First-principles data

transition-state theory on HSE06-D3(BJ)//r²SCAN+rVV10 predicts that the reaction Ru(cymene)(chd·H)* + H2 → Ru(chd·H)(H2)* + cymene on β-Si3N4(0001) with 6.0 OH and 6.0 NH per nm², carrying the product of O-H* + Ru(cymene)(chd) → O-Ru(cymene)(chd·H)* (A = 1.50 nm², P = 10 Pa) (remark: not checked against measurements; a lower path may exist; from a constrained structure, not a true saddle; the slab has a lower form; with estimated vibrations) has a log10 of the net rate per site in s⁻¹, ignoring competing reactions (150 °C) of -10.8, a log10 of the net rate per site in s⁻¹, ignoring competing reactions (250 °C) of -7.7, a log10 of the net rate per site in s⁻¹, ignoring competing reactions (350 °C) of -5.7 and a log10 of the net rate per site in s⁻¹, ignoring competing reactions (450 °C) of -4.2. transition-state theory on r²SCAN+rVV10 gives the reaction Hf(NMe2)4 → Hf(NMe2)3* + NMe2* (Hf(NMe2)4 = tetrakis(dimethylamido)hafnium) at a full inhibitor layer of butylsilane (bound by SiH3(nBu) → SiC4H10* + H2; 6.3 per nm²), less one molecule per cell, on bare Ru(0001) surface (A = 1.57 nm², P = 10 Pa) (remark: not checked against measurements; a surface atom is drawn up, over an unknown barrier; from a constrained structure, not a true saddle; the final products' energy is unknown; the reference layer relaxed to a lower form; with estimated vibrations) a log10 of the net rate per site in s⁻¹, ignoring competing reactions (150 °C) of -76.0, a log10 of the net rate per site in s⁻¹, ignoring competing reactions (250 °C) of -62.8 and a log10 of the net rate per site in s⁻¹, ignoring competing reactions (350 °C) of -53.8.